{"formula": "hydroxylated m-ZrO2(-111) surface with terminal OH, bridging OH and H2O coverages of 2.3, 2.3 and 2.3 nm⁻²", "xc": "r2SCAN ΔSCF on r2SCAN+rVV10 geometries", "remark": "its lab check passed, but had no case like this", "BE(O 1s) relative to E_vac for interior atoms ~5 Å beneath the surface (single-line experimental calibration) [eV]": 534.50}
{"formula": "Mo", "sg": "Im-3m", "case": "free-standing 1.34 nm thick (110) film, 6 atomic layers, 300 K, current along [1-1-1], by projection on atomic spheres", "xc": "DFT-r2SCAN", "fraction of the ballistic conductance carried by layer 1 from the top [%]": 23.9, "fraction of the ballistic conductance carried by layer 2 from the top [%]": 12.4, "fraction of the ballistic conductance carried by layer 3 from the top [%]": 13.7}
{"formula": "alpha-AlF3", "sg": "R-3c", "case": "Co on Al's site, in the growth that favours it most, with chemical potentials relative to the elements of -3.39 eV for Co and -10.3 eV for Al", "xc": "r2SCAN with HSE06 band edges", "remark": "not checked against measurements", "formation energy at the VBM for charge state +1 [eV]": -1.59, "formation energy at the VBM for charge state 0 [eV]": 0.26, "formation energy at the VBM for charge state -1 [eV]": 5.42, "formation energy for E_F in the middle of the band gap [eV]": 0.16}
{"formula": "gas-phase dissociation CH2tBu⁺ (rearranged) → CH3C(CH)(CH3)2 + H⁺", "case": "parent molecule: neopentyl radical", "xc": "ωB97M-V//ωB97X-D3(BJ)", "remark": "not checked against measurements; a ground state's spin is unsure", "energy of dissociation at 0 K [eV]": 11.71}
{"formula": "Si- and Ti-codoped o-HfO2 (Pca2₁), Si at 3.12% and Ti at 3.12% of the cation sublattice", "case": "stress-free, one quasi-random Hf30SiTiO64 cell", "xc": "DFT (LDA)", "mean static dielectric constant at fixed strain": 24.3, "ε_a at fixed strain (static, long axis)": 20.4, "strain-clamped static dielectric constant ε_bb": 28.1, "clamped static relative permittivity along the polar axis c": 24.5}
{"formula": "[Mg(SO4)(H2O)5] species in an aqueous medium", "case": "octahedral, singlet, ligand bound by 1 sulfuryl O; ligand, in any protonation state: sulfate", "xc": "B3LYP-D4/C-PCM with no outer waters", "O–H distance for the bond involving the most positive hydrogen atom [Å]": 0.970, "ZPE correction [kJ mol⁻¹]": 368.0, "coordination number of Mg": 6}
{"formula": "Si(110), with one H on each top Si atom versus amorphous SiO2 with 4.1 OH per nm²", "case": "initial uptake of SiHCl3 with no inhibitor, precursor at 10 Pa", "xc": "transition-state theory on optB88-vdW//r2SCAN+rVV10 (no better than guessing on published processes)", "remark": "r2SCAN+rVV10 missed its lab check on sticking probabilities; first steps on ideal surfaces, not a film's selectivity; one patch of a glass that a learned potential made; the limits are for a further step that takes 1 s or no time; the slab has a lower form; this approach missed its lab check on selectivity", "lower limit of log10 of the uptake rate on H-terminated Si(110) over that on SiO2 (400 °C)": -13.3, "lower limit of log10 of the uptake rate on H-terminated Si(110) over that on SiO2 (500 °C)": -11.3, "lower limit of log10 of the uptake rate on H-terminated Si(110) over that on SiO2 (600 °C)": -9.8, "upper limit of log10 of the uptake rate on H-terminated Si(110) over that on SiO2 (400 °C)": -8.7, "upper limit of log10 of the uptake rate on H-terminated Si(110) over that on SiO2 (500 °C)": -7.3, "upper limit of log10 of the uptake rate on H-terminated Si(110) over that on SiO2 (600 °C)": -6.3}
{"formula": "the aqueous conversion of [TiO(SO4)(H2O)4] (distorted octahedral, singlet, ligand bound by 1 sulfuryl O) to [Ti(SO4)(OH)2(H2O)3] (octahedral, singlet, ligand bound by 1 sulfuryl O)", "case": "balanced by liquid water; ligand, in any protonation state: sulfate", "xc": "LC-ωPBE-D3(BJ)/SMD//B3LYP-D4 with no outer waters", "remark": "not checked against measurements", "standard Gibbs energy change (ΔG°, 25 °C) [kJ mol⁻¹]": 5.0}